{"formula": "La-substituted Pbca Hf0.5Zr0.5O2 (antipolar orthorhombic), La/(all cations) = 6.25%, compensating O vacancy site fraction = 1.56%", "case": "epitaxially strained to the (001) plane of the polar phase at -3% biaxial strain, in its own lowest-energy orientation, single Hf15Zr15La2O63 SQS", "xc": "r2SCAN+rVV10", "effective coordination number of lanthanum": 6.4, "average bond length lav of La [angstrom]": 2.381, "effective coordination number of hafnium": 6.7, "average bond length lav of Hf [angstrom]": 2.127, "effective coordination number of zirconium": 6.6, "average bond length lav of Zr [angstrom]": 2.140}